Calculations on one W adatom on the Ir(111) surface biaxially compressed by 3% with transition-state theory on PBEsol with r2SCAN+rVV10's prefactor (remark: not checked against measurements) yield a rate per path of hopping in the easiest direction (25 °C) of 460 s⁻¹, a rate per path of hopping in the easiest direction (100 °C) of 43000 s⁻¹, a rate per path of hopping in the easiest direction (250 °C) of 7.7e+06 s⁻¹ and a rate per path of hopping in the easiest direction (400 °C) of 1.4e+08 s⁻¹.
With transition-state theory on rev-vdW-DF2//r2SCAN+rVV10, we obtain for RuO4 adsorbed on a full inhibitor layer of C6H6 (bound by C6H6 → C6H6*; 2.5 per nm²), less one molecule per cell, on pristine Ru(0001) (cell footprint 1.57 nm²) (remark: not checked against measurements; with estimated vibrations) a Arrhenius activation energy of molecular desorption (250 °C) of 4.20 eV, a log10 of the rate constant of molecular desorption in s⁻¹ (150 °C) of -32.3, a log10 of the rate constant of molecular desorption in s⁻¹ (250 °C) of -22.7 and a log10 of the rate constant of molecular desorption in s⁻¹ (350 °C) of -16.3.
With HSE06 on r2SCAN geometries, we obtain for an O atom (of a hydroxyl; neighbours In at 2.06 Å (which has 6 O), In at 2.17 Å (6 O); H at 0.985 Å; 0.98 Å from the defect) at interstitial H (charge -1; as a hydroxyl; nearest metals In at 2.5 Å, In at 2.6 Å, In at 2.6 Å, Ga at 2.9 Å and In at 3.0 Å) in amorphous In-Ga-Zn-O (In:Ga:Zn = 1:2:1) (remark: such values missed their lab check; a learned potential made the glass; it may ionize in a larger cell; metals trap two of the electrons, and in HSE06 such forms are almost never as stable as charge +1; includes a lasting rearrangement of the glass; the sign means little, as η is near 1) a quadrupole coupling C_Q of ¹⁷O of 5.92 MHz and a field-gradient asymmetry η of 0.82.
Calculations on TiCl4/GaSb(110), clean surface (undissociated, 0.63 molecules/nm²) with ωB97M-V//r2SCAN+rVV10 (remark: the same calculation in r2SCAN+rVV10 missed its lab check) yield an adsorption energy (negative if bound) of -0.83 eV.
Calculations on an O atom (neighbours Ga at 1.85 Å (which has 4 O), Ga at 1.95 Å (5 O), In at 2.11 Å (5 O); 2.94 Å from the defect) at an O vacancy (charge +1; the missing O was bonded to 1 In and 2 Ga; nearest metals Ga at 1.8 Å, Ga at 2.0 Å, In at 2.1 Å, Ga at 3.6 Å and Ga at 3.6 Å) in amorphous In-Ga oxide (In:Ga = 1:5) with LAK on r2SCAN geometries (remark: not checked against measurements; a learned potential made the glass; this form is never the stable one in HSE06) yield an isotropic ¹⁷O hyperfine coupling of -64.0 MHz, a principal ¹⁷O hyperfine value (smallest in size) of -55.3 MHz, a principal ¹⁷O hyperfine value (middle in size) of -55.7 MHz and a principal ¹⁷O hyperfine value (largest in size) of -81.0 MHz.
With r2SCAN+rVV10, we obtain for the band of the antisymmetric Si-N stretch of N bonded to Hf and two Si (one mode per cell) at the reacting site after the step N-HfCl3* + NH3 → N-HfCl2(NH2)* + HCl (earlier: HfCl4 binds at N-H and loses Cl as HCl) on (0001) surface of β-Si3N4 bearing 6.0 NH2 and 6.0 NH per square nanometer (cell covering 1.5 square nanometres) (remark: the product may have lower forms) a mean length of the stretching bonds of 1.696 Å, a Cartesian force constant between the bond's two atoms (along the bond) of 20.2 eV/Å² and a share of the named motion in the band of 68 %.
With DLPNO-CCSD(T)/CBS//B3LYP-D4 plus ωB97M-V/SMD solvation, we obtain for Si–N acid hydrolysis with H3O⁺(aq) at Si(NH2)2-NH in cyclo-Si(NH2)2NH(SiH2NH) (Si3N4 cluster model) (with 3 extra explicit water molecules and 1 M etchant, via an associative route) (remark: this method missed its lab check; probably overstates the barrier, as another protonated group would leave first; ωB97M-V's Si-N barriers are far below those from measured etch rates) a Gibbs energy barrier at 25 °C (largest rise from the reactants or any minimum reached first) of 26.2 kJ/mol and a log10 of the Eyring rate per bond in s⁻¹ (25 °C, 1 mol/L of etchant) of 8.2.
Calculations on N2 on Cl-precovered Rh(111) (7.0 Cl/nm²) (1.01 nm² of surface per periodic cell) with optB88-vdW//rev-vdW-DF2 (remark: the same calculation in rev-vdW-DF2 missed its lab check on clean surfaces) yield an adsorption energy (negative if bound) of -0.15 eV.